Calculated properties

formula & case & theory & remark & interstitial-solute segregation energy to the Ru fracture surface from bulk ruthenium (negative for favorable segregation) [eV] \\
\hline
B dopant at the coincidence-matched Ru(0001)–Ti(0001) heterointerface & one solute atom per 1.01 nm², matched at 16:13 surface cells, rotated by 13.9°, Ti strained by 2.2% and 2.2% & r²SCAN & not checked against measurements; an idealized interface, with no sites tried inside the Ti; the conductor would break within itself first & -1.26 \\